crystal & symmetry & system & functional & remark & result \\
\hline
L12 CoPt3 & - & +2% biaxial strain in the (110) plane, other dimensions held & PBEsol & doubtful & E_strained − E_unstrained 18.21 meV atom⁻¹ \\
ordered Mg0.5Zn0.5S & R3m & - & mTASK & - & calculated band gap 4.50 eV \\
K2Mg2SbBi & P21/m & - & rSCAN & doubtful: it includes the strain energy of another functional's geometry & energy per atom referenced to the P4mm atomic arrangement -0.449 meV atom⁻¹ \\
Ni3Rh3Al2 & Pmmm & - & r²SCAN & - & cell volume per atom 12.4 A^3/atom \\